First-principles data

Compound  Space group  Method  Largest atomic moment [μB]  Magnetisation [T]  Size of the spin polarisation at Fermi level [%]  Lead of parallel spins over the best other order [meV per magnetic atom]
ZnFe2Y2Si3  Amm2, No. 38  DFT (r2SCAN)  2.62  0.43  10  2.8